{"formula": "aqueous conversion of [Sn(C2O4)(OH)3(H2O)]⁻ (distorted octahedral, singlet, ligand bound by 2 carboxyl O) to [Sn(C2O4)(OH)3]⁻ (trigonal bipyramidal, singlet, ligand bound by 2 carboxyl O)", "case": "balanced by liquid water; ligand, in any protonation state: oxalate", "xc": "PBE0-D3(BJ)/SMD//B3LYP-D4 with no outer waters", "remark": "not checked against measurements", "ΔG⦵ at 25 °C [kJ/mol]": 8.0}
{"formula": "solid Pr(C13H23)3 (C13H23 has SMILES C=C(C=C([CH2-])C(C)(C)C)C(C)(C)C)", "case": "molecular crystal, space group P-1, 2 formula units per primitive cell", "xc": "rev-vdW-DF2", "remark": "this method missed its lab check on differences between like compounds; this functional's sublimation energies depend on the pseudopotentials", "electronic sublimation energy (no vibrational corrections) [kJ/mol]": 173.3, "ΔH_sub(298 K) estimated as ΔE_static − 2RT [kJ/mol]": 168.3, "E_coh (relative to isolated molecules at the in-crystal geometry) [kJ/mol]": 178.1, "energy of the gas-phase optimised molecule relative to the isolated molecule in its crystal conformation [kJ/mol]": -4.8}
{"formula": "amorphous In-Zn oxide (In:Zn = 5:1)", "case": "13 non-hydroxyl O atoms (those within 4 Å of the defect) at interstitial H (charge -1; as a hydroxyl; nearest metals In at 2.6 Å, In at 2.8 Å, In at 2.8 Å, In at 2.8 Å and In at 2.8 Å)", "xc": "DFT (r2SCAN)", "remark": "not checked against measurements; a learned potential made the glass; it may ionize in a larger cell; metals trap two of the electrons, and in HSE06 such forms are almost never as stable as charge +1; includes a lasting rearrangement of the glass; without the cell's charged background, about 0.2 eV higher per unit of positive charge", "average initial-state O 1s BE shift vs. the same atoms in the defect-free cell [eV]": -0.16}
{"formula": "h-BN", "sg": "P63/mmc", "case": "C on B's site next to N on B's site, at the measured lattice, charge -1", "xc": "DFT (r2SCAN)", "remark": "such values missed their lab check, which had only other elements", "initial-state B 1s core-level binding energy shift relative to the pristine crystal for an atom 2.0 Å from the defect center [eV]": -0.88, "initial-state B 1s core-level binding energy shift relative to the pristine crystal for an atom 2.2 Å from the defect center [eV]": -1.00, "initial-state B 1s core-level binding-energy shift relative to the perfect crystal (single atom 3.2 Å from the defect center, lower value of the 2 inequivalent sites at that distance) [eV]": -1.23, "initial-state B 1s core-level shift (CLS, binding-energy scale) from pristine bulk for one atom in the shell 3.2 Å from the defect center, higher in value of the shell's 2 site classes [eV]": -1.07, "initial-state B 1s core-level binding-energy shift relative to the perfect crystal (single atom 3.4 Å from the defect center, lower value of the 2 inequivalent sites at that distance) [eV]": -0.70, "initial-state B 1s core-level shift (CLS, binding-energy scale) from pristine bulk for one atom in the shell 3.4 Å from the defect center, higher in value of the shell's 2 site classes [eV]": -0.42}
{"formula": "monoclinic HfO2", "sg": "P21/c", "case": "Mg on Hf's site next to interstitial H, net spin 0 μB at charge +1 and 1 μB at charge 0", "xc": "DFT (r2SCAN)", "remark": "one charge is never the lowest (negative U); one vibration describes it poorly; such values missed their lab check", "effective vibrational quantum ħΩ at charge +1 along the generalized coordinate Q between charge states +1 and 0 [meV]": 70, "Huang-Rhys parameter for charge state 0, from the relaxed geometry of charge state +1": 150, "effective vibrational quantum ħΩ at charge 0 along the generalized coordinate Q between charge states +1 and 0 [meV]": 24}
{"formula": "wurtzite gallium mononitride", "sg": "P6_3mc, No. 186", "case": "molybdenum in an interstitial position, charge +3, spin 3/2, about Cs symmetry, nucleus: Ga with 4 N at 1.93 to 2.00 Å, 3.68 Å from the atom with the most spin, mean of 2 alike", "xc": "r²SCAN on HSE06 geometries", "remark": "the isotropic part lacks core polarization; in a test radical the isotropic part was over 25% off the all-electron value", "isotropic hyperfine parameter a(⁶⁹Ga) [MHz]": 18.7, "b(⁶⁹Ga) (axial hf term, A∥ = a + 2b) [MHz]": 1.49}
{"formula": "gaseous RhH(CO)4", "case": "name: tetracarbonylhydridorhodium", "xc": "G0W0@ωB97X-D3(BJ)//ωB97X-D3(BJ)", "remark": "not checked against measurements", "IE of occupied level 7, numbered from the top with degenerate levels merged [eV]": 16.8, "IE of occupied level 8, numbered from the top with degenerate levels merged [eV]": 19.2, "IE of occupied level 9, numbered from the top with degenerate levels merged [eV]": 19.7, "IE of occupied level 10, numbered from the top with degenerate levels merged [eV]": 35.3}
{"formula": "clean MgO(100)", "case": "ligand transfer O* + PF5 → O-PF4* + F*, which hands F to a top Mg atom (originally bonded to 5 O), 1.41 nm² cell", "xc": "r²SCAN+rVV10", "remark": "not checked against measurements; a halogen has also taken the site of a surface O", "best-site reaction energy, ΔE_r, with the separated reactants as the zero of energy [eV]": -2.55}
{"formula": "zinc-blende aluminum monophosphide", "sg": "F-43m, No. 216", "case": "aluminum-site rhenium", "xc": "DFT (r2SCAN)", "Bader charge on Re for defect charge state q = +2 [e]": 0.75, "Bader charge on Re for defect charge state q = +1 [e]": 0.67, "Bader charge on Re for defect charge state q = 0 [e]": 0.56}
{"formula": "Ba/W co-substituted Pca2₁ ZrO2 (Ba on 3.12% of cation sites, W on 3.12% of cation sites)", "case": "stress-free, one quasi-random Zr30BaWO64 cell", "xc": "DFT (r2SCAN)", "remark": "not checked against measurements", "mean electronic dielectric constant": 5.07}
{"formula": "α-aluminum(III) oxide", "case": "tantalum in an interstitial position, net spin 1 μB at charge 0 and 2 μB at charge -1, in a metastable form at charge 0", "xc": "HISS", "remark": "one charge is never the lowest (negative U); the spin is unsure; one vibration describes it poorly; such values missed their lab check", "Huang-Rhys parameter for charge state 0, from the relaxed geometry of charge state -1": 47, "effective vibrational quantum ħΩ at charge 0 along the generalized coordinate Q between charge states 0 and -1 [meV]": 42, "effective vibrational quantum ħΩ at charge -1 along the generalized coordinate Q between charge states 0 and -1 [meV]": 48, "full width at half maximum of the emission band at 0 K for hole capture at charge -1 [eV]": 0.52}
{"formula": "amorphous ZrO2 on amorphous Al2O3", "case": "O vacancy (charge -1; spin moment 1 μB; 0.1 Å into the amorphous Al2O3 from the interface; nearest its centre are Al at 1.7 Å, Zr at 2.0 Å and Zr at 2.2 Å) in a stack", "xc": "PBEsol on HSE06 geometries", "remark": "atoms' shifts narrowly missed their lab check; one small model of the interface", "initial-state Al 2p BE with the defect minus that without it, for one atom 1.7 Å from the defect center [eV]": -0.65, "initial-state Zr 3d BE with the defect minus that without it, for one atom 2.0 Å from the defect center [eV]": -0.72, "initial-state Zr 3d BE with the defect minus that without it, for one atom 2.2 Å from the defect center [eV]": -0.73, "initial-state O 1s BE with the defect minus that without it, for one atom 2.4 Å from the defect center [eV]": 0.02, "initial-state O 1s BE with the defect minus that without it, for one atom 2.8 Å from the defect center [eV]": -0.08, "initial-state ΔBE(O 1s) due to the defect (single atom, 3rd highest ΔBE of 3 site types 3.0 Å from defect center) [eV]": -0.55}
{"formula": "amorphous oxide with a metal composition of In:Ga:Zn = 1:4:1", "case": "Ga atom (bonded to 6 O; 4.00 Å from the defect) at an O vacancy (charge +2; the missing O was bonded to 3 Ga; nearest metals Ga at 2.4 Å, Ga at 2.7 Å, Ga at 2.9 Å, Ga at 3.3 Å and Ga at 3.5 Å)", "xc": "HSE06 on r²SCAN geometries", "remark": "such values missed their lab check; a learned potential made the glass", "⁷¹Ga quadrupolar coupling constant C_Q [MHz]": -22.5}
{"formula": "wurtzite aluminium nitride", "case": "nitrogen-site antimony, charge +3, spin 3/2, about C3v symmetry, nucleus: Al with 4 N at 1.85 to 1.91 Å, 4.93 Å from the atom with the most spin, mean of 6 alike", "xc": "DD-PBE0 on HSE06 geometries", "remark": "the ground state is unsure; the isotropic part lacks core polarization", "²⁷Al isotropic hyperfine coupling constant [MHz]": 2.10, "²⁷Al anisotropic hyperfine constant b (A∥ = a + 2b) [MHz]": 0.69}
{"formula": "α-cristobalite SiO2(101) with 4.9 × 10¹⁴ F atoms per cm²", "case": "etch step (*O)SiF3 + Cl(g) → *O• + SiClF3(g) (Cl• breaking the last Si-O back bond, from the Si side; once the site has reacted with 2 HF), 1.63 nm² cell", "xc": "transition-state theory on r²SCAN+rVV10", "remark": "this method missed its lab check on barriers; semilocal DFT tends to lower or remove radicals' barriers; the products lie above the transition state; without the halogen atom's spin-orbit coupling", "log10 of the reaction rate per free site (s⁻¹) from the gas at 1 Torr and 25 °C": -14.6, "log10 of the reaction rate per free site (s⁻¹) from the gas at 1 Torr and 250 °C": -6.6, "log10 of the reaction rate per free site (s⁻¹) from the gas at 1 Torr and 600 °C": -2.2}
{"formula": "zinc-blende carborundum", "case": "silicon-site gold, 3C polytype, charge 0, spin 3/2, about Td symmetry, nucleus: C with 3 Si at 1.85 Å and 1 Au at 2.12 Å, 2.12 Å from the atom with the most spin, mean of 4 alike", "xc": "r²SCAN on HSE06 geometries", "remark": "in a test radical the isotropic part was over 25% off the all-electron value", "carbon-13 contact hyperfine coupling [MHz]": 19.5, "b(¹³C) (where A∥ = a + 2b) [MHz]": 10.7}
{"formula": "β-gallium sesquioxide", "sg": "C2/m, No. 12", "case": "gallium-site cadmium, on the Ga site with 6 O neighbours at a mean 2.00 Å, net spin 2 μB at charge +1 and 1 μB at charge 0", "xc": "HISS", "remark": "this method missed its lab check", "(0/+) CTL above the VBM [eV]": 1.13, "(0/+) CTL below the CBM [eV]": 4.26}
{"formula": "nitrided SiO2 on the (0001) and (000-1) faces of 4H-SiC", "case": "C atom (bonded to 1 H at 1.11 Å and 3 Si at 1.84 to 1.88 Å; bonded to the added H; 1.1 Å into the 4H-SiC from the interface at the C face (000-1) of 4H-SiC) at interstitial H (charge -1; 2.1 Å into the 4H-SiC from the interface at the C face (000-1) of 4H-SiC) in a stack", "xc": "HSE06 ΔSCF", "remark": "atoms' shifts narrowly missed their lab check; one small model of the interface", "ΔE_B(C 1s) relative to the mean E_B inside the 4H-SiC without the defect [eV]": -0.54}
{"formula": "gaseous CoF(iPr-amd)", "case": "name: (N,N'-diisopropylacetamidinato)fluorocobalt", "xc": "G0W0@ωB97X-D3(BJ)//ωB97X-D3(BJ)", "remark": "not checked against measurements", "IE of occupied level 43, numbered from the top with degenerate levels merged [eV]": 17.0, "IE of occupied level 44, numbered from the top with degenerate levels merged [eV]": 17.7, "IE of occupied level 45, numbered from the top with degenerate levels merged [eV]": 19.0, "IE of occupied level 46, numbered from the top with degenerate levels merged [eV]": 20.4, "IE of occupied level 47, numbered from the top with degenerate levels merged [eV]": 22.5, "IE of occupied level 48, numbered from the top with degenerate levels merged [eV]": 23.8}
{"formula": "the aqueous oxidation of the Si-Si bond of SiH(OH)2-SiH3 (a cluster model of silicon) by ClO⁻", "case": "3 further explicit waters, etchant at 1 mol/L, an alternative to the lowest path found, one-step oxidation", "xc": "LC-ωPBE-D3(BJ)/SMD//B3LYP-D4", "remark": "this method missed its lab check; rough, as a constrained structure stands in for a saddle; only the oxidant's O transfer was searched, and its Cl transfer may be much faster", "Gibbs energy of activation at 25 °C taken as the largest increase from the reactants or any preceding minimum [kJ/mol]": 48.0}
{"formula": "CHCCHCCHO adsorbate on Rh(100)", "xc": "rev-vdW-DF2", "total net Bader charge summed over the adsorbate atoms [e]": -0.96, "adsorption-induced work function shift Δφ for a surface area of 1.16 nm² per adsorbate [eV]": -0.45, "harmonic ν_max of the adsorbate [cm⁻¹]": 2981}
{"formula": "H-terminated Si(111) (one H per surface Si atom)", "case": "etch step (*Si)3Si(OCH3) + HCl(g) → (*Si)2SiCl(OCH3) + *SiH (HCl breaking the Si-Si back bond), 1.15 nm² cell", "xc": "HSE06-D3(BJ)//r²SCAN+rVV10 with a ωB97M-V cluster correction", "remark": "not checked against measurements", "ΔE_ads prior to reaction (< 0 when bound) [eV]": -0.30, "energy change on forming the product from the separated reactants [eV]": -0.20}
{"formula": "a-Si2N2O slab carrying 1.7 NH2, 3.4 OH and 3.4 NH per nm² of surface", "case": "etch step (*O)2Si(OH)2 + H2O(g) + H2O(g) → (*O)Si(OH)3 + *OH + H2O(g) (H2O breaking the Si-O back bond, with a second H2O as the proton's relay; once the site has reacted with 1 H2O), at the Si that starts bonded to O at 1.61, O at 1.62, O at 1.64 and O at 1.65 Å, whose 1.65 Å bond breaks, 1.18 nm² cell", "xc": "r²SCAN+rVV10", "remark": "not checked against measurements; its edge-sharing tetrahedra may be unusually reactive; one patch of a glass that a learned potential made; one site of one small amorphous model; the reference surface relaxed to a lower form; the surface is metastable, as it has a lower form", "energy of the separated products relative to the separated reactants [eV]": -0.85, "reaction energy before product desorption (relative to isolated reactants) [eV]": -1.32}
{"formula": "amorphous oxide with a metal composition of In:Ga:Zn = 5:1:6", "case": "Zn atom (with a share of the trapped electrons; neighbours O at 1.96, 2.07 and 2.07 Å; nearest metal Zn at 2.75 Å; 1.81 Å from the defect) at an O vacancy with one H 3.3 Å away (charge -1; as H on metal; the missing O was bonded to 2 In and 2 Zn; the metals nearest to the vacant site are In at 1.6 Å, Zn at 1.8 Å, Zn at 2.0 Å, Zn at 2.3 Å and Zn at 3.6 Å)", "xc": "DFT (r2SCAN)", "remark": "not checked against measurements; a learned potential made the glass; it may ionize in a larger cell; metals trap two of the electrons, and in HSE06 such forms are almost never as stable as charge +1; without the cell's charged background, about 0.2 eV higher per unit of positive charge; with the core hole its sign may differ", "Zn 1s binding energy shift in the initial-state approximation, relative to the Zn mean in the pristine film [eV]": 0.51, "defect-induced initial-state shift in the Zn 1s binding energy of the same atom [eV]": 0.57}